First-principles data

Calculations on the initial uptake of (tert-butylimido)tris(dimethylamido)tantalum after the inhibitor aniline (100 Pa; a layer with a one-molecule gap in each cell wherever it stays) on bare W(110) versus amorphous SiO2 with 4.1 OH per nm² (precursor at 10 Pa) with transition-state theory on r²SCAN+rVV10 (no better than guessing on published processes) (remark: this method missed its lab check on sticking probabilities; first steps on ideal surfaces, not a film's selectivity; one patch of a glass that a learned potential made; the slab has a lower form; this approach missed its lab check on selectivity; uptake on W(110) may be too high) yield a log10(R_W(110)/R_SiO2) for uptake at 150 °C of 0.0 and a log10(R_W(110)/R_SiO2) for uptake at 250 °C of 0.0.